First-principles data

formula; symmetry; system; functional; remark; result
HfZrO4; Pc; Ga on Hf's site next to a vacancy of O, polar orthorhombic phase, Hf and Zr in alternate (001) planes, charge -2, spin 1/2, on the O site with 2 Hf and 1 Zr at a mean 2.11 Å, about C1 symmetry; hybrid DFT (HSE06); -; "summed spin population Σρ(Ga) 0.23 electrons; summed spin population Σρ(Hf) 0.13 electrons; summed spin population Σρ(O) 0.31 electrons; summed spin population Σρ(Zr) 0.32 electrons"
3C-GaP; -; N(P)–S(P) pair, q = 0, S = 1/2, approximate Cs symmetry; DD-PBE0 on HSE06 geometries; this charge is never the stable one; "summed spin population Σρ(Ga) 0.53 electrons; summed spin population Σρ(N) 0.09 electrons; summed spin population Σρ(P) 0.32 electrons; summed spin population Σρ(S) 0.05 electrons"
beta-Ga₂O₃; -; Li(Ga)–Zr(Ga) pair, S = 1/2 center of charge 0 and roughly C1 symmetry, on one Ga site coordinated by 4 O at 1.84 Å on average and another by 6 O at 2.00 Å on average; hybrid DFT (HSE06); -; "summed spin population Σρ(Ga) -0.02 electrons; summed spin population Σρ(Li) 0.00 electrons; summed spin population Σρ(O) 1.02 electrons; summed spin population Σρ(Zr) 0.00 electrons"
alpha-GaN; -; Mg(Ga)–Mn(Ga) pair, charge q = +1, electron spin 1, symmetry ≈ Cs; PBEsol on HSE06 geometries; -; "summed spin population Σρ(Ga) 0.12 electrons; summed spin population Σρ(Mg) 0.01 electrons; summed spin population Σρ(Mn) 1.76 electrons; summed spin population Σρ(N) 0.11 electrons"
rutile GeO₂; No. 136; Ga(Ge)–Si(Ge) pair, q = 0, S = 1/2, approximate Cs symmetry; DD-PBE0 on HSE06 geometries; -; "summed spin population Σρ(Ga) -0.01 electrons; summed spin population Σρ(Ge) -0.01 electrons; summed spin population Σρ(O) 1.03 electrons; summed spin population Σρ(Si) -0.01 electrons"